Computed values

PBE0-D3(BJ)/SMD//B3LYP-D4 run on the aqueous oxidation of the Ge-Si bond of Ge(SiH3)(OH)2-SiH3 (a cluster model of SiGe) by H2O2 with HCl, 3 further explicit waters, etchant at 1 mol/L, its parts already together, multistep oxidation (remark: this method missed its lab check; ωB97M-V's barriers for Ge and SiGe are far above those from measured etch rates) finished: Gibbs energy barrier at 25 °C (largest rise from the reactants or any minimum reached first) = 84.1 kJ/mol, log10 of the Eyring rate per bond in s⁻¹ (25 °C, 1 mol/L of preassociated etchant) = -1.9